Computed values

rev-vdW-DF2 predicts that the reaction Al(CH2CHCH2)(CH3)2* → Al(CH2CHCH2)(CH3)* + CH3* on Al/Ir-terminated IrAl(110) (remark: close to its periodic image, so may depend on the cell's size) has a d$_{TS}$(Al-C), breaking bond of 3.67 Å, an imaginary frequency of the transition state (magnitude, rigid slab) of 123 1/cm, a net Bader charge of the adsorbate at the transition state of 0.12 e and a zero-point energy correction to the forward activation energy of -0.07 eV. rev-vdW-DF2 gives Al(C$_{2}$H$_{5}$)I* → AlI* + C$_{2}$H$_{5}$* on Al-terminated Al$_{3}$Ta(110) (remark: the saddle has no imaginary mode on a rigid slab) a d$_{TS}$(Al-C), breaking bond of 3.49 Å, a net Bader charge of the adsorbate at the transition state of -1.02 e and a zero-point energy correction to the forward activation energy of -0.02 eV. rev-vdW-DF2 gives the reaction Al(CH3CH(CH2)CH3)2(dmap)* → Al(CH3CH(CH2)CH3)(dmap)* + CH3CH(CH2)CH3* on Al/Ni-terminated NiAl(110) (dmap: 1-dimethylamino-2-propoxide) a d$_{TS}$(Al-C), breaking bond of 2.52 Å, an imaginary frequency of the transition state (magnitude, rigid slab) of 54 1/cm, a net Bader charge of the adsorbate at the transition state of -0.42 e and a zero-point energy correction to the forward activation energy of -0.01 eV. rev-vdW-DF2 gives Al(CH$_{3}$)F* → AlF* + CH$_{3}$* on Al-terminated RuAl(100) a d$_{TS}$(Al-C), breaking bond of 3.55 Å, an imaginary frequency of the transition state (magnitude, rigid slab) of 23 1/cm, a net Bader charge of the adsorbate at the transition state of -1.22 e and a zero-point energy correction to the forward activation energy of -0.04 eV. rev-vdW-DF2 gives splitting of Al(C$_{2}$H$_{5}$)Br$_{2}$* into AlBr$_{2}$* and C$_{2}$H$_{5}$* on Al-terminated γ-TiAl(110) a d$_{TS}$(Al-C), breaking bond of 2.69 Å, an imaginary frequency of the transition state (magnitude, rigid slab) of 39 1/cm, a net Bader charge of the adsorbate at the transition state of -1.44 e and a zero-point energy correction to the forward activation energy of -0.01 eV. rev-vdW-DF2 gives Al(CH$_{3}$)ClI* dissociation into AlClI* and CH$_{3}$* on the Al-terminated θ-CuAl$_{2}$(001) surface a d$_{TS}$(Al-C), breaking bond of 2.66 Å, an imaginary frequency of the transition state (magnitude, rigid slab) of 111 1/cm, a net Bader charge of the adsorbate at the transition state of -0.75 e and a zero-point energy correction to the forward activation energy of -0.01 eV. rev-vdW-DF2 gives the reaction Al(CH3)2Cl2* + RhCl2* → Al(CH3)Cl2* + Rh(CH3)Cl2* on Al/Rh-terminated RhAl(110) (remark: a lower path, on which other bonds change too, may exist) a d$_{TS}$(Al-C), breaking bond of 2.99 Å, a transition-state C–Rh distance for the bond being formed of 2.07 Å, an imaginary frequency of the transition state (magnitude, rigid slab) of 47 1/cm, a net Bader charge of the adsorbate at the transition state of -1.49 e and a zero-point energy correction to the forward activation energy of 0.00 eV. rev-vdW-DF2 predicts that AlH(CH$_{3}$)I* → AlHI* + CH$_{3}$* on Al-terminated Al$_{3}$Ti(110) has a d$_{TS}$(Al-C), breaking bond of 2.78 Å, an imaginary frequency of the transition state (magnitude, rigid slab) of 22 1/cm, a net Bader charge of the adsorbate at the transition state of -1.39 e and a zero-point energy correction to the forward activation energy of 0.00 eV. rev-vdW-DF2 predicts that the elementary step Al(CH$_{3}$CH(CH$_{2}$)CH$_{3}$)(ads) → Al(ads) + CH$_{3}$CH(CH$_{2}$)CH$_{3}$(ads) on the mixed Al/Sc-terminated Al$_{3}$Sc(111) surface has a d$_{TS}$(Al-C), breaking bond of 3.03 Å, an imaginary frequency of the transition state (magnitude, rigid slab) of 77 1/cm, a net Bader charge of the adsorbate at the transition state of -0.38 e and a zero-point energy correction to the forward activation energy of -0.07 eV. rev-vdW-DF2 gives AlH(acac)* → AlH* + acac* on CoAl(110) (Al/Co termination) (acac: acetylacetonate) (remark: a much lower path may exist; an earlier saddle may be higher) a d$_{TS}$(Al-C), breaking bond of 2.79 Å, an imaginary frequency of the transition state (magnitude, rigid slab) of 84 1/cm, a net Bader charge of the adsorbate at the transition state of -0.51 e and a zero-point energy correction to the forward activation energy of -0.07 eV. rev-vdW-DF2 gives the reaction Al(Me-amd)(CH3)* → Al(Me-amd)* + CH3* on Ru(10-15) (Me-amd: N,N'-dimethylacetamidinate) a d$_{TS}$(Al-C), breaking bond of 2.55 Å, an imaginary frequency of the transition state (magnitude, rigid slab) of 78 1/cm, a net Bader charge of the adsorbate at the transition state of 0.83 e and a zero-point energy correction to the forward activation energy of -0.01 eV.